{"formula": "WMo", "sg": "R-3m", "xc": "CHGNet 0.3.0 (machine-learned potential)", "remark": "doubtful: it relaxed to a cell whose proportions differ from the given one's by over 8%", "total energy with respect to the Cmm2 structure [meV/atom]": 135.2}